DFT results

formula & symmetry & method & ΔE (vs. P6222 phase) [meV/atom] \\
\hline
Mg2Ni & I4/mcm & r²SCAN & 4.60 \\
α-quartz SiO2 & P3121 & MACE-MPA-0 (machine-learned potential) & -3.31 \\
zirconium digermanide & P4/nmm & PET-OMAD-S (machine-learned potential) & 126.5 \\